{"compound": "amorphous InGaZnO4", "system": "Zn atom (bonded to 4 O; 3.41 Å from the defect) at interstitial H (charge -1; as a hydroxyl; nearest metals Zn at 2.3 Å, Ga at 2.5 Å, Zn at 2.8 Å, Ga at 2.9 Å and Ga at 3.2 Å)", "method": "HSE06 on r²SCAN geometries", "remark": "such values missed their lab check; a learned potential made the glass; it may ionize in a larger cell; metals trap two of the electrons, and in HSE06 such forms are almost never as stable as charge +1; includes a lasting rearrangement of the glass", "quadrupole coupling C_Q of ⁶⁷Zn [MHz]": 32.4}
{"compound": "α-cristobalite SiO2(101) with 4.9 single silanols per nm²", "system": "reaction O-H* + AlHMe2 → O-AlMe2* + H2 (first ligand exchange), 1.63 nm² cell", "method": "r²SCAN+rVV10", "zero-point correction to the activation barrier (from the adsorbed state) [eV]": -0.10, "zero-point correction to the transition-state energy (relative to the separated reactants) [eV]": -0.01, "zero-point correction to the adsorption energy before reaction [eV]": 0.09, "zero-point correction to the reaction energy (from the separated reactants to the separated products) [eV]": -0.11}
{"compound": "initially unmodified, bare monoclinic HfO2(-111) in which 1.5 O per square nanometre have each given way to 2 Cl", "system": "removal of one surface atom as HfCl4(g), periodic surface cell, 1.31 nm² in area", "method": "RPBE//r²SCAN+rVV10", "remark": "not checked against measurements; an upper bound", "removal energy (at the easiest site found, with any ligands taken from the surface) [eV]": 4.10}
{"compound": "cyclo[CH(SiH3)CHCHCHCH] adsorbed on Co/Si-terminated CoSi2(110)", "method": "optB88-vdW//rev-vdW-DF2", "remark": "the same calculation in rev-vdW-DF2 missed its lab check", "adsorption energy (negative if bound) [eV]": -1.37, "formation energy (against SiH4(g), CH4(g) and H2(g)) [eV]": 4.59}
{"compound": "C adatom defect in free-standing monolayer MoSe2 (2H phase)", "method": "HSE", "remark": "the same atoms are lower as another defect; such sites, shapes and spins missed their lab check", "height of the C atom above the sheet's outer atomic plane (charge +1) [Å]": 0.06, "Bader charge of the C atom (charge +1) [e]": -0.87, "net spin moment (charge 0) [μB]": 2, "distance from the C atom to its nearest neighbour, Se (charge 0) [Å]": 1.93, "Bader charge of the C atom (charge 0) [e]": -0.87}
{"compound": "Ru(0001), with a quarter layer of O in hcp hollows (2×2)", "system": "F atom (bonded to 2 Ru of the surface) of reacted hexafluorobutadiene (split into F (on Ru) and C4F5 (on O and Ru)), coverage 0.99 per nm²", "method": "r²SCAN on r²SCAN+rVV10 geometries", "remark": "other products may be lower", "Bader charge of F (ground state) [e]": -0.62, "Bader charge of F (with the core hole, counting its charge) [e]": -0.03, "adsorbate's gain of Bader electrons with the core hole (which overstates the charge transfer)": 0.50}
{"compound": "hydrogen-terminated silicon (111) with one Si-H bond per top-layer atom", "system": "etch step (*Si)SiHCl2 + HF(g) → *SiH + SiHCl2F(g) (HF breaking the last Si-Si back bond), simulation box with 1.15 nm² in-plane area", "method": "transition-state theory on HSE06-D3(BJ)//r²SCAN+rVV10", "remark": "r2SCAN+rVV10 missed its lab check on barriers", "log10 of the rate of crossing the barrier in s⁻¹ (from the gas at 1 Torr, per free site, 25 °C)": -20.8, "log10 of the rate of crossing the barrier in s⁻¹ (from the gas at 1 Torr, per free site, 250 °C)": -10.7, "log10 of the rate of crossing the barrier in s⁻¹ (from the gas at 1 Torr, per free site, 600 °C)": -5.3, "log10 of the rate constant of crossing the barrier in s⁻¹ (from the adsorbed state, 25 °C)": -14.6, "log10 of the rate constant of crossing the barrier in s⁻¹ (from the adsorbed state, 250 °C)": -3.4}
{"compound": "amorphous oxide with a metal composition of In:Ga:Zn = 2:3:1", "system": "Ga atom (bonded to 4 O at 1.83 to 1.86 Å) (the lower in coupling of 2 such), non-defective cell, melt-quench realization 1", "method": "HSE06 on r²SCAN geometries", "remark": "such values missed their lab check; a learned potential made the glass", "quadrupole coupling C_Q of ⁷¹Ga [MHz]": -17.9}
{"compound": "gas-phase dissociative electron attachment e⁻ + SiF3(dmp) → SiF3⁻ + dmp", "system": "dmp: 3-dimethylaminopropyl", "method": "ωB97M-V//ωB97X-D3(BJ)", "remark": "not checked against measurements", "thermochemical threshold energy at 0 K [eV]": 1.95}
{"compound": "a-In-Ga-Zn-O (In:Ga:Zn = 3:1:2) containing an H_i defect", "system": "averaged over O sites coordinated by 4 In", "method": "r²SCAN", "remark": "a learned potential made the glass; not checked against measurements", "energy relative to the average O site (charge +1) [eV]": 0.09}
{"compound": "amorphous oxide with a metal composition of In:Ga:Zn = 10:1:1", "system": "O atom (bonded to 3 In and 1 Ga; 2.75 Å from the defect) at an O vacancy holding two H (charge +2; as one H on metal and a hydroxyl; the missing O was bonded to 2 In, 1 Ga and 1 Zn; nearest metals In at 2.1 Å, Zn at 2.2 Å, In at 2.2 Å, Ga at 2.4 Å and Ga at 3.7 Å)", "method": "r²SCAN", "remark": "not checked against measurements; a learned potential made the glass; without the cell's charged background, about 0.2 eV higher per unit of positive charge; with the core hole its sign may differ", "initial-state O 1s binding-energy shift (relative to its element's mean in the defect-free film) [eV]": 0.29, "initial-state O 1s binding-energy shift (relative to the same atom without the defect) [eV]": 0.23}
{"compound": "gaseous InMe2(GeH3)⁺", "system": "doublet, cation of: (germyl)dimethylindium", "method": "ωB97X-D3(BJ)", "In-C distance (center to ligand) [Å]": 2.098, "In-Ge distance [Å]": 2.897, "C-In-C angle [degrees]": 162, "smallest C-In-Ge angle [degrees]": 98, "largest C-In-Ge angle [degrees]": 100}
{"compound": "W(110) with a terrace F coverage of 8.0 nm⁻²", "system": "etch step *WF4 + *F → WF5(g) (the W is an adatom, and takes F from the terrace), periodic surface cell, 1.13 nm² in area", "method": "r²SCAN+rVV10", "W-F distance at the transition state (a bond that the reaction forms) [Å]": 2.12, "W-F distance at the transition state (a bond that the reaction breaks) [Å]": 3.37, "lower bound on the transition state's imaginary frequency [cm-1]": 84}
{"compound": "O-vacancy defect in a-In-Ga-Zn-O of metal composition In:Ga:Zn = 2:1:2 (atomic)", "system": "161-atom supercell, sample 6", "method": "HISS + transition-state theory with r²SCAN prefactors", "remark": "a learned potential made the glass; not checked against measurements; the highest saddle's energy is only estimated; corrected for the glass's own relaxation", "log10 of the defect's diffusivity in cm²/s (at 300 °C, Fermi level at the conduction band minimum, with trapping at charge 0)": -16.4, "log10 of the defect's diffusivity in cm²/s (at 400 °C, Fermi level at the conduction band minimum, with trapping at charge 0)": -14.2}
{"compound": "Mo(110)-(2×1) with 0.5 ML of O in threefold hollow sites", "system": "surface Mo atom (bonded to O and 10 Mo; 1.2 Å below the surface's top heavy atom; one of 8 alike)", "method": "r²SCAN+rVV10", "bond length Mo-O [Å]": 2.02, "shortest bond length Mo-Mo [Å]": 2.60, "longest bond length Mo-Mo [Å]": 3.18}
{"compound": "Ge dangling bond backed by two Si and one Ge near the interface of SiO2 on relaxed Si0.5Ge0.5(001)", "system": "0.9 Å into the Si0.5Ge0.5 from interface 1, total charge +1, reaction: Ge-H + H on an anion → bare Ge + H2", "method": "HSE", "remark": "one path at one site in one model; this method missed its lab check", "energy of the transition state relative to the neutral dangling bond alone, H2 in the gas and a hole at the valence edge of Si0.5Ge0.5 [eV]": 0.84, "energy of the final state relative to the neutral dangling bond alone, H2 in the gas and a hole at the valence edge of Si0.5Ge0.5 [eV]": 0.33}
{"compound": "amorphous In-Zn-O with In:Zn = 1:1", "system": "O atom (bonded to 3 In and 1 Zn; 3.52 Å from the defect) at an O vacancy (charge +2; the missing O was bonded to 4 In; nearest metals In at 2.1 Å, In at 2.3 Å, In at 2.3 Å, In at 2.6 Å and Zn at 3.0 Å)", "method": "r²SCAN", "remark": "not checked against measurements; a learned potential made the glass; without the cell's charged background, about 0.2 eV higher per unit of positive charge; with the core hole its sign may differ", "initial-state O 1s binding-energy shift (relative to its element's mean in the defect-free film) [eV]": 0.24, "initial-state O 1s binding-energy shift (relative to the same atom without the defect) [eV]": -0.29}
{"compound": "amorphous oxide with a metal composition of In:Ga:Zn = 1:1:2", "system": "O atom (bonded to 1 Ga and 3 Zn; 3.42 Å from the defect) at interstitial H (charge -1; as a hydroxyl; nearest metals Zn at 2.3 Å, Zn at 2.4 Å, In at 2.5 Å, Zn at 2.8 Å and Zn at 3.1 Å)", "method": "LAK on r²SCAN geometries", "remark": "such values missed their lab check; a learned potential made the glass; metals trap two of the electrons, and in HSE06 such forms are almost never as stable as charge +1", "quadrupole coupling C_Q of ¹⁷O [MHz]": 2.12}
{"compound": "amorphous In-Ga-Zn oxide (In:Ga:Zn = 2:1:1)", "system": "Ga atom (bonded to 5 O; 3.93 Å from the defect) at an O vacancy (charge 0; the missing O was bonded to 2 In, 1 Ga and 1 Zn; nearest metals Zn at 1.4 Å, In at 2.3 Å, In at 2.4 Å, Ga at 2.4 Å and Zn at 3.5 Å)", "method": "r²SCAN", "remark": "not checked against measurements; a learned potential made the glass; it may ionize in a larger cell; with the core hole its sign may differ", "initial-state Ga 1s binding-energy shift (relative to its element's mean in the defect-free film) [eV]": 0.10, "initial-state Ga 1s binding-energy shift (relative to the same atom without the defect) [eV]": 0.22}
{"compound": "GaN", "system": "Mo substitutional on Ga (Mo_Ga), orientation-averaged, defect charge +1, spin moment 2 μB, neglecting scattering by free electrons and holes", "method": "HSE06 (partly with r²SCAN force constants) + T-matrix and Boltzmann transport", "remark": "the same calculation in r2SCAN missed its lab check on dopants that give free carriers; the defect's scattering is probably a little low; leaves out scattering by the defect's spin or reorientation; from a small supercell, whose images affect the defect strongly", "threshold defect concentration (lowering the lattice thermal conductivity at 300 K by 10%) [cm⁻³]": 1.1e+19, "threshold defect concentration (lowering the lattice thermal conductivity at 300 K by 50%) [cm⁻³]": 1.8e+20}
{"compound": "bare TiN(100)", "system": "surface Ti atom (bonded to 5 N, and to Cl of the adsorbate; 0.1 Å below the adsorbate-free surface's top heavy atom) beside intact adsorbed SiMe3Cl, coverage 0.86 per nm²", "method": "RPBE ΔSCF on r²SCAN+rVV10 geometries", "remark": "its lab check passed, but had no case like this; its calibration, in a metal, may not carry over; at best metastable, as a reacted form is lower", "core-level Ti 2p3/2 binding energy (from the Fermi level, calibrated to one measured line) [eV]": 454.82}
{"compound": "an isolated pair of neutral Mg and Lu atoms", "system": "lowest electronic state found, relative to the separate atoms", "method": "scalar-relativistic ωB97M-V", "remark": "not checked against measurements", "interaction energy (1.2 Å apart) [eV]": 49.47, "interaction energy (1.3 Å apart) [eV]": 34.14, "interaction energy (1.4 Å apart) [eV]": 23.85, "interaction energy (1.5 Å apart) [eV]": 17.04, "interaction energy (1.6 Å apart) [eV]": 12.46, "interaction energy (1.8 Å apart) [eV]": 7.075}
{"compound": "amorphous Al2O3 with 7.2 OH per nm²", "system": "reaction [C2H5O]* + MoCl5 → Cl* + [C2H5O]MoCl4 at a full inhibitor layer of ethanol (bound by EtOH + OH* → C2H5O* + H2O; 5.4 per nm²), less one molecule per cell,, 1.11 nm² cell, gas at 10 Pa", "method": "transition-state theory on rev-vdW-DF2//r²SCAN+rVV10", "remark": "not checked against measurements; no saddle was found; one patch of a glass that a learned potential made; the products lie above the transition state; the slab has a lower form; with estimated vibrations", "log10 of the reaction probability per collision (400 °C)": -1.8}
{"compound": "bilayer of α-In2Se3-type Ga2S3 (fourfold side down) in AbBcA BcCaB stacking", "system": "stacking notation starts at the bottom, capitals mark anions", "method": "r²SCAN+rVV10", "remark": "not checked against measurements", "valence band maximum relative to the vacuum above (at 0.31 of the way from Γ to M) [eV]": -7.159, "share of the valence band maximum on layer 1 from the bottom [%]": 0.00, "share of the valence band maximum on layer 2 from the bottom [%]": 100, "conduction band minimum relative to the vacuum above (at M) [eV]": -6.522, "share of the conduction band minimum on layer 1 from the bottom [%]": 98, "share of the conduction band minimum on layer 2 from the bottom [%]": 2}
{"compound": "interstitial C near the interface of SiO2 on 4H-SiC(11-20)", "system": "2.2 Å into the amorphous SiO2 from interface 1, bonded to 1 O + 1 Si at charge +2, bonded to 1 O + 2 Si at charge -2", "method": "HSE", "remark": "one site in one model; one charge is only metastable; includes a wider rearrangement of the stack; the defect moves or rebonds away from this site; this method missed its lab check", "transition level above valence band of 4H-SiC (+2/+1) [eV]": -0.26, "transition level below conduction band of 4H-SiC (+2/+1) [eV]": 3.39, "transition level above valence band of amorphous SiO2 (+2/+1) [eV]": 2.10, "transition level below conduction band of amorphous SiO2 (+2/+1) [eV]": 5.37}
{"compound": "gaseous ReOCl", "system": "name: chlorooxorhenium", "method": "ωB97M-V//ωB97X-D3(BJ)", "electronic energy of the quintet relative to the triplet [eV]": 0.43}
{"compound": "N substituting for one Si atom at a depth of 2.5 Å in Ni/Si-terminated NiSi(111)", "system": "indexed with b < a < c", "method": "r²SCAN+rVV10 on rescaled rev-vdW-DF2 geometries", "remark": "the same calculation in rev-vdW-DF2 missed its lab check on pure metals; metastable, as the impurity lies lower away from the site", "substitution energy (N taken from gaseous NH3 minus 3/2 H2, Si returned to solid Si) [eV]": 3.91, "segregation energy (from the like site 4.9 Å deep, negative if this site is favored) [eV]": -0.13}
{"compound": "isolated Co⁰–Xe⁰ atom pair", "system": "lowest electronic state found, unrestricted calculation", "method": "scalar-relativistic LDA", "remark": "unlike r2SCAN's", "net number of unpaired spins (2.2 Å apart)": 1}
{"compound": "wurtzite polymorph of AlN with 2.08 vacancies per 100 cation sites charge-balanced by 2.08 vacancies per 100 N sites", "system": "stress-free Al47N47 supercell, coherent polarization reversal via the layered hexagonal structure", "method": "r²SCAN+rVV10", "volume per cation site (at the transition state) [Å³]": 19.70, "c/a ratio (at the transition state)": 1.305, "theoretical band gap (at the transition state) [eV]": 1.6}
{"compound": "gas-phase C2H⁺ production via e⁻ + HC3N → C2H⁺ + CN + 2e⁻", "system": "parent molecule: cyanoacetylene", "method": "r²SCAN-D4//ωB97X-D3(BJ)", "thermochemical threshold energy at 0 K [eV]": 17.91}
{"compound": "adsorbate-free Co(0001)", "system": "C atom (bonded to 3 H and N; one of 2 alike) of intact adsorbed SiMe3(NMe2), adsorbate coverage of 1.19 per nm²", "method": "RPBE ΔSCF on r²SCAN+rVV10 geometries", "remark": "its lab check passed, but had no case like this", "core-level C 1s binding energy (from the Fermi level, calibrated to one measured line) [eV]": 285.51}
{"compound": "Al3Ti(213) slab", "space_group": "No. 139", "system": "outer planes as cut: Al/Al/Al/Ti at depths of 0.0/0.4/0.7/1.1 Å, axes: 3.8 × 3.8 × 8.6 Å", "method": "RPBE//rev-vdW-DF2", "remark": "not checked against measurements", "work function [eV]": 4.1}